First-principles data

Ni solutes at the symmetric Σ3 (111)[1-10] tilt boundary in bcc Mo, substitutional solute on the Mo site, 2.91 atoms nm⁻² by LAK + Landauer transport (remark: the same calculation in r2SCAN missed its lab check on pure metals' clean boundaries) => impurity-induced excess boundary resistance (resistance × area) 0.037 fΩ m², area-normalized resistance 0.841 fΩ m², ⟨R⟩, average electron reflection probability 49.5 %, Landauer conductance per unit area 0.5882 ×10¹⁵ S/m²
monoclinic HfO2 (P21/c), H on O's site, threefold O site, charge -1, H relaxed off the site, no free-carrier scattering, 1e20 defects/cm³, 300 K, relaxation-time approximation by PBEsol (partly with r2SCAN force constants) + T-matrix and Boltzmann transport (remark: the same calculation in r2SCAN missed its lab check on dopants that give free carriers; the defect's scattering is probably a little low; the change in the bonds probably reaches beyond the atoms calculated; the host's anharmonic force constants fit less well than usual; rough, as an atom is too loosely held to be harmonic) => ν at 50% cumulative κ_L 2.1 THz, phonon mean free path at 50% cumulative thermal conductivity 30 nm
Ru (0001), bare, reaction RuO4 → RuO3* + O* at a full inhibitor layer of HCOOH (bound by HCOOH → CHO2* + ½ H2; 7.6 per nm²), less one molecule per cell,, 1.57 nm² surface unit cell, gas-phase pressure of 10 Pa by transition-state theory on r2SCAN+rVV10 (remark: not checked against measurements; its electronic state is in doubt; the inhibitors move aside, over an unknown barrier; the product can fall back, so it assumes a further step that takes 1 s; with estimated vibrations) => log10 of the site-normalised net rate (s⁻¹) at 150 °C, parallel reactions not considered -3.1, log10 of the site-normalised net rate (s⁻¹) at 250 °C, parallel reactions not considered -2.4, log10 of the site-normalised net rate (s⁻¹) at 350 °C, parallel reactions not considered -1.9
gas-phase dissociative ionization e⁻ + SnCl2(OiPr) → SnCl2⁺ + OiPr + 2 e⁻ by r2SCAN-D4//ωB97X-D3(BJ) (remark: not checked against measurements) => thermochemical reaction threshold ΔE(0 K) 11.26 eV
bare RuO2(110), reaction aniline → NHPh* + H* (by N-H scission), 1.18 nm² cell, gas at 10 Pa by transition-state theory on rev-vdW-DF2//r2SCAN+rVV10 (remark: this method missed its lab check on sticking probabilities; its electronic state is in doubt; r2SCAN+rVV10's magnetism here may be an artefact; the product can fall back, so it assumes a further step that takes 1 s) => log10 of the site-normalised net rate (s⁻¹) at 150 °C, parallel reactions not considered -0.4, log10 of the site-normalised net rate (s⁻¹) at 250 °C, parallel reactions not considered -0.3, log10 of the site-normalised net rate (s⁻¹) at 350 °C, parallel reactions not considered -0.2, log10 of the site-normalised net rate (s⁻¹) at 450 °C, parallel reactions not considered -0.2
amorphous In-Ga-Zn-O (In:Ga:Zn = 1:3:6), O atom (bonded to 2 Ga and 1 Zn; 3.16 Å from the defect) at an O vacancy (charge +2; the missing O was bonded to 1 In, 1 Ga and 1 Zn; nearest metals Ga at 2.3 Å, Zn at 2.4 Å, In at 2.5 Å, Ga at 2.7 Å and Zn at 3.2 Å) by DFT-r2SCAN (remark: such values missed their lab check; a learned potential made the glass) => ¹⁷O quadrupole coupling constant (C_Q) 4.66 MHz, quadrupolar asymmetry parameter η_Q 0.53
Cu(111) covered by one pseudomorphic Ru monolayer by DFT-PBEsol (remark: the added element's arrangement is assumed) => WF 5.60 eV
MoS2 (No. 194), 2H, uniaxial tensile stress along [2-1-10] by optB88-vdW => tensile Cauchy stress σ at a strain of 13.8% 15.1 GPa, tensile Cauchy stress σ at a strain of 14.4% 15.3 GPa
SiCl2F2 adsorption on Si-terminated MnP-type RhSi(011), axes ordered b < a < c by r2SCAN+rVV10//rev-vdW-DF2 (remark: the same calculation in rev-vdW-DF2 missed its lab check on binding energies) => ΔG of adsorption at 200 °C and a pressure of 10 Pa, harmonic adsorbate model 0.75 eV, ΔG of adsorption at 300 °C and a pressure of 10 Pa, harmonic adsorbate model 0.99 eV, ΔG of adsorption at 400 °C and a pressure of 10 Pa, harmonic adsorbate model 1.22 eV
4H-SiC, Co-on-Si substitution, lowest-energy configuration for each charge state by DD-r2SCAN (remark: not checked against measurements) => minimum principal component of the elastic dipole tensor for q = 0 (positive = expansive) -0.8 eV, intermediate principal elastic dipole component, charge 0 (sign convention: positive = expansive) -0.8 eV, highest principal component of the elastic dipole tensor, P_max (charge state 0, positive for expansion of the host) 8.4 eV
LaPd2Ga3 (No. 191), r2SCAN-optimized geometry by r2SCAN + SOC => ⟨v_F⟩ 8.12 ×10⁵ m/s
solid Zn(C9H16NO)2 (C9H16NO has SMILES CCCCN=C(C)C=C(C)[O-]), molecular crystal, space group P-1, 2 formula units per primitive cell by rev-vdW-DF2 (remark: this method missed its lab check on differences between like compounds; probably too high, as the crystal has no thermal expansion or disorder) => molar entropy of sublimation at T = 298 K and p = 1 bar 276 J/(mol K)
Si(100)-(2×1), with one H on each dimer atom, etch step (*Ge)(*Si)(*SiH)SiF + HF(g) + H2O(g) → (*Ge)(*Si)SiF2 + *SiH2 + H2O(g) (HF breaking the Si-Si dimer bond, with H2O as the proton's relay; Ge in place of one of the site's Si neighbours), 1.18 nm² cell by transition-state theory on HSE06-D3(BJ)//r2SCAN+rVV10 (remark: r2SCAN+rVV10 missed its lab check on barriers) => log10 of the kinetic constant in s⁻¹ for the adsorbed molecule passing over the barrier at 25 °C -5.8, log10 of the kinetic constant in s⁻¹ for the adsorbed molecule passing over the barrier at 250 °C 1.4, log10 of the kinetic constant in s⁻¹ for the adsorbed molecule passing over the barrier at 600 °C 5.2
amorphous In-Ga-Zn-O (In:Ga:Zn = 4:2:3), O atom (bonded to 1 In and 2 Ga; 2.68 Å from the defect) at interstitial H (charge -1; as a hydroxyl; nearest metals Zn at 2.3 Å, Ga at 2.3 Å, Zn at 2.6 Å, Zn at 2.7 Å and In at 2.7 Å) by DFT-r2SCAN (remark: not checked against measurements; a learned potential made the glass; metals trap two of the electrons, and in HSE06 such forms are almost never as stable as charge +1; without the cell's charged background, about 0.2 eV higher per unit of positive charge; with the core hole its sign may differ) => initial-state chemical shift of the O 1s binding energy from its mean in the defect-free film 0.13 eV, change in the atom's initial-state O 1s binding energy on introducing the defect 0.14 eV
methyl-terminated amorphous SiO2 with residual OH (2.8 Si-CH3 and 1.4 OH per nm²), a model of SiOCH, (diisopropylamino)silane adsorbed, 1.45 nm² surface unit cell, gas-phase pressure of 10 Pa by transition-state theory on HSE06-D3(BJ)//r2SCAN+rVV10 (remark: not checked against measurements; one patch of a glass that a learned potential made; the slab may have a lower form) => base-10 logarithm of the equilibrium fractional coverage of the intact adsorbate at 250 °C, without reactions -7.7
Hf(NMe2)4 adsorbed on TiN(111), with a full layer of O in the places of the next N, and H on one O in three, coverage 0.62 per nm², reacted: HfC8H27N4 (with H3 from the surface, on O) by rev-vdW-DF2 (remark: not checked against measurements; an idealized termination; other products may be lower) => reactive adsorption energy E_ads vs. gas-phase adsorbate (more negative = stronger binding) -2.78 eV
amorphous InGaZnO4 with 6.9 OH per nm², N atom (bonded to 2 C and Ta; accepting an H bond from O; one of 2 alike) of intact adsorbed Ta(NMe2)5, coverage 0.86 per nm² by r2SCAN ΔSCF on r2SCAN+rVV10 geometries (remark: its lab check passed, but had no case like this; one small patch, and a learned potential made the glass; the surface is metastable, as it has a lower form; at best metastable, as a reacted form is lower) => N 1s XPS binding energy referred to the vacuum level of the surface before adsorption and calibrated to a single measured peak 402.85 eV
polar orthorhombic (Pca21) Hf0.5Zr0.5O2 with Ge on 6.25% of the cation sites, (001) film at +1% biaxial strain, one quasi-random Hf15Zr15Ge2O64 cell, uniform polarization reversal with oxygen crossing the cation planes, through Pbcm by r2SCAN+rVV10 (remark: this method missed its lab check; real films switch at far lower fields) => forward-switching intrinsic E_c, from the steepest gradient of the energy–polarization path 19.5 MV/cm, intrinsic coercive field from the maximum slope of the switching path, backward 19.4 MV/cm
solution-phase equilibrium [In(C6H4O2)(H2O)4]⁺ ⇄ [In(C6H4O2)(OH)(H2O)3] + H⁺ (solvent: water), ligand, in any protonation state: catecholate by PBE0-D3(BJ)/SMD//B3LYP-D4 with 12 explicit outer waters (remark: the same calculation in ωB97M-V/SMD missed its lab check; the method's mean absolute error on like measurements is 2.2 log units) => −log K_a at 25 °C 4.0
β-Si3N4(0001) terminated by 6.0 NH2 and 6.0 NH per nm², after substitution of 6.0 NH2 per nm² by F, reaction NH2(surface) + 1/2 F2(g) → F(surface) + 1/2 N2(g) + H2(g), cell area 1.50 nm² by r2SCAN+rVV10 (remark: not checked against measurements) => coverage-averaged reaction energy, 0 → this coverage -2.83 eV
wurtzite CdS, interstitial C by r2SCAN+rVV10 => C–S nearest-neighbour bond length for charge +4 1.72 angstrom, C–S nearest-neighbour bond length for charge +3 1.75 angstrom
Lu3Pd2Ga9 (No. 71), crystal structure from r²SCAN, cell edges a, b, c in order of increasing length by r2SCAN + SOC + Boltzmann transport with a constant mean free path (remark: not checked against measurements) => Δρ_⊥/ρ_0 (orbital, averaged over three axes, Bλ = 100 T·nm) 3.4 %, Δρ_⊥/ρ_0 (orbital, averaged over three axes, Bλ = 1000 T·nm) 81 %, orbital magnetoresistance with field parallel to current (average of three axes, B times mean free path = 100 T nm) 1.3 %, orbital magnetoresistance with field parallel to current (average of three axes, B times mean free path = 1000 T nm) 18 %
LaIr2Ge2 (P4/nmm), r2SCAN structure by r2SCAN + Boltzmann transport with a constant mean free path (remark: not checked against measurements) => Δρ_⊥/ρ_0 (orbital, averaged over three axes, Bλ = 100 T·nm) 0.79 %, Δρ_⊥/ρ_0 (orbital, averaged over three axes, Bλ = 1000 T·nm) 36 %, orbital magnetoresistance with field parallel to current (average of three axes, B times mean free path = 100 T nm) 0.25 %, orbital magnetoresistance with field parallel to current (average of three axes, B times mean free path = 1000 T nm) 5.4 %
sapphire (Al2O3), As-on-O substitution, charge 0, spin 1/2, about C2 symmetry, nucleus: Al with 5 O at 1.76 to 2.17 Å and 1 As at 2.15 Å, 2.15 Å from the atom with the most spin, mean of 2 alike by PBEsol on HSE06 geometries => aluminum-27 nuclear quadrupole coupling eQV_zz/h -18.1 MHz, spin density integrated over the atom's Voronoi cell 0.007 electrons